First-principles data

At the harmonic transition-state theory on r²SCAN+rVV10//rev-vdW-DF2 level, CHC(CH)O* + O* → CHC(C)O* + OH* on Ru(10-15) (remark: the same calculation in rev-vdW-DF2 missed its lab check on barriers) shows a base-10 logarithm of the per-site forward rate constant in s⁻¹ at 200 °C and unit coverages of -3.5, a base-10 logarithm of the per-site forward rate constant in s⁻¹ at 300 °C and unit coverages of -0.6, a base-10 logarithm of the per-site forward rate constant in s⁻¹ at 400 °C and unit coverages of 1.4 and a common logarithm of the rate constant of the back reaction in s⁻¹ per site, at 300 °C and unit coverages of -0.6.

According to harmonic transition-state theory on optB88-vdW//rev-vdW-DF2, the dissociation step *CH2CH(CH2)O → *CH2CHO + *CH2 on the (110) facet of Mo (remark: the same calculation in rev-vdW-DF2 missed its lab check on barriers) has a base-10 logarithm of the forward reaction rate constant in s⁻¹ at 200 °C of 8.4, a base-10 logarithm of the forward reaction rate constant in s⁻¹ at 300 °C of 9.3, a base-10 logarithm of the forward reaction rate constant in s⁻¹ at 400 °C of 9.9 and a common logarithm of the rate constant of the back reaction in s⁻¹ per site, at 300 °C and unit coverages of 4.2.

According to harmonic transition-state theory on rev-vdW-DF2, the reaction Al(CH3)3* → Al(CH3)2* + CH3* on Rh(111) precovered with 7.0 CH3 per nm² (1.01 nm² cell) (remark: this method missed its lab check on clean surfaces' barriers; the saddle has no imaginary mode on a rigid slab; the saddle is mainly another motion than the bond's breaking; may be too fast, as any rise to the separated fragments isn't counted) has a base-10 logarithm of the forward reaction rate constant in s⁻¹ at 200 °C of 2.5, a base-10 logarithm of the forward reaction rate constant in s⁻¹ at 300 °C of 3.7, a base-10 logarithm of the forward reaction rate constant in s⁻¹ at 400 °C of 4.6 and a log10 of the unblocked reaction probability per gas-surface encounter at 300 °C (no blocking by the layer) of -9.5.